amorphous indium gallium zinc oxide with an atomic ratio of In:Ga:Zn = 2:1:3, O atom (bonded to 2 In, 1 Ga and 1 Zn at 1.84 to 2.20 Å), defect-free, melt-quenched sample 3 by LAK on r2SCAN geometries (remark: such values missed their lab check; a learned potential made the glass) → electric quadrupole coupling constant C_Q of the O-17 nucleus -1.61 MHz